First-principles data

Formula	Space group	Case	Method	Result
MgZnO2	Pmc21, no. 26	nickel interstitial (Ni_i), chemically ordered alloy	r2SCAN meta-GGA	Bader charge of the Ni atom in charge state +2 1.14 e; Bader charge of the Ni atom in charge state +1 0.56 e; Bader charge of the Ni atom in charge state 0 0.19 e
LiNbO3-type LiTaO3	-	nickel-on-tantalum substitution (Ni_Ta)	r2SCAN meta-GGA	Bader charge of the Ni atom in charge state +3 1.56 e; Bader charge of the Ni atom in charge state +2 1.57 e; Bader charge of the Ni atom in charge state +1 1.58 e; Bader charge of the Ni atom in charge state -1 1.61 e; Bader charge of the Ni atom in charge state -2 1.51 e; Bader charge of the Ni atom in charge state -3 1.34 e